DFT results

The reaction Si-H* + Si2Cl6 → Si-Cl* + SiH(SiCl3)Cl2 (ligand's swap with surface hydrogen; SiCl3 = trichlorosilyl) on Si(100)-(2×1):H (one H per dimer atom) (1.18 nm² cell) was studied in HSE06-D3(BJ)//r2SCAN+rVV10 (remark: not checked against measurements), where its initial-state adsorption energy ΔE_ads (negative if energetically favourable) equals -0.70 eV, its reaction energy from separated reactants to separated products equals -0.03 eV, its energy of reaction with all products still adsorbed, relative to the isolated reactants equals -0.58 eV and its ΔE_des (gaseous product) equals 0.55 eV.
Within rev-vdW-DF2//r2SCAN+rVV10, the etch step (*Ge)2(*SiF)GeF + HF(g) → (*Ge)(*SiF)GeF2 + *GeH (HF breaking the Ge-Ge back bond) on Si0.5Ge0.5(100)-(2×1), with one F on each dimer atom (1.22 nm² cell) (remark: not checked against measurements; one random arrangement of the alloy) is found to have an initial-state adsorption energy E_ads (negative values indicate binding) of -0.49 eV and a reaction energy from the separated reactants to the product of 0.14 eV.